First-principles data

Task: estimate the r²SCAN+rVV10 result for a trigonal Ta2N(0001)/hexagonal Ti2AlC(0001) stack.
Answer: work of separation W_sep 6.32 J/m2, shortest nearest-neighbor distance across the interface 2.14 Å and contact potential difference Φ(Ta2N) − Φ(Ti2AlC) 0.0592 eV

Task: estimate the r²SCAN with HSE06 band edges result for AlOs on amorphous Al2O3 (remark: a learned potential made the glass; doubtful).
Answer: p-SBH 4.39 eV

Q: What does HSE06 with r²SCAN's spin-orbit shift give for a vertical ZnPS3/phosphorene heterostructure of monolayers?
A: The computed bandgap of phosphorene is 1.55 eV and the computed bandgap of ZnPS3 is 3.43 eV.

Q: What does r²SCAN+rVV10 with HSE06 band edges give for hexagonal YSi2(10-10)/cubic BeSe(110) (remark: this method failed a lab check: a barrier's change between two metals on one substrate)?
A: The n-SBH is 1.77 eV and the p-SBH is 1.57 eV.

Q: What does r²SCAN+rVV10 give for a tetragonal AgInTe2(001)/cubic BaSnO3(100) stack?
A: The work of separation W_sep is 0.761 J/m2, the shortest nearest-neighbor distance across the interface is 2.19 Å and the interface dipole is 1.24 eV.

Q: What does r²SCAN+rVV10 with HSE06 band edges give for monoclinic Cu6Sn5(001)/tetragonal ZrO2(100) (remark: this method failed a lab check: a barrier's change between two metals on one substrate)?
A: The n-SBH is 1.55 eV and the p-SBH is 4.14 eV.

Q: What does an optimally tuned hybrid (PBE-based) give for AlGeTe3 in P-31m?
A: The tuned short-range exact-exchange mixing parameter is 28.8 % and the spread of the Wannier function used for tuning is 3.18 Å².

Task: estimate the r²SCAN+rVV10 with HSE06 band edges result for trigonal HfS2(0001) grown on rhombohedral InSe(0001), coincidence cell 2.
Answer: valence band offset (HfS2 relative to InSe) -0.991 eV and conduction band offset (HfS2 relative to InSe) -0.269 eV

Task: estimate the r²SCAN+rVV10 with HSE06 band edges result for cubic NdPt2(111)/monoclinic La2SiO5(010) (remark: this method failed a lab check: a barrier's change between two metals on one substrate; 4f levels left out).
Answer: n-SBH 2.25 eV and p-SBH 4.00 eV

Q: What does r²SCAN+rVV10 with HSE06 band edges give for tetragonal Pt2Si(101)/monoclinic AlNbO4(001), coincidence cell 2 (remark: this method failed a lab check: a barrier's change between two metals on one substrate)?
A: The n-SBH is 1.28 eV and the p-SBH is 3.83 eV.

Task: estimate the r²SCAN+rVV10 result for a cubic La2O3(110)/tetragonal CdSiAs2(110) stack.
Answer: work of separation W_sep 1.47 J/m2, shortest nearest-neighbor distance across the interface 1.65 Å and interface dipole -2.97 eV

Q: What does r²SCAN+rVV10 give for orthorhombic CaBi2Ta2O9 (partner: Ag(001), face: (1 1 0))?
A: The interfacial adhesion work W_adh with Ag(001) at the r²SCAN+rVV10 level is 0.64 J/m2, the ratio of work of adhesion to work of cohesion for the interface with Ag(001) (DFT, r2SCAN+rVV10) is 0.25 and the interface energy with Ag(001) (r2SCAN+rVV10) is 1.97 J/m2.

Q: What does r²SCAN+rVV10 give for a hexagonal ZnO(10-10)/triclinic HfZrO4(101) [baddeleyite (-101)] stack?
A: The work of separation W_sep is 1.82 J/m2, the shortest nearest-neighbor distance across the interface is 2.00 Å and the interface dipole is -0.420 eV.

Task: estimate the r²SCAN+rVV10 result for a cubic RuAl(110)/rhombohedral BiAlO3(11-20) stack.
Answer: shortest nearest-neighbor distance across the interface 1.76 Å

Task: estimate the r²SCAN+rVV10 result for P-62m Pd2Si(0001) on Fm-3m NiSi2(111).
Answer: work of separation W_sep 2.94 J/m2, shortest nearest-neighbor distance across the interface 2.26 Å and contact potential difference Φ(Pd2Si) − Φ(NiSi2) 0.0304 eV

Q: What does r²SCAN+rVV10 with HSE06 band edges give for tetragonal AlGaAs2(100) [zincblende (110)] grown on tetragonal SnO2(100)?
A: The valence band offset (AlGaAs2 relative to SnO2) is 3.28 eV and the conduction band offset (AlGaAs2 relative to SnO2) is 2.17 eV.